First-principles data

r²SCAN run on Ti4SiN3 (P6_3/mmc) finished: density = 4.99 g/cm³, energy above competing phases = 32 meV/atom, cohesive energy = 6.34 eV/atom, states at Fermi level = 0.45 per eV per atom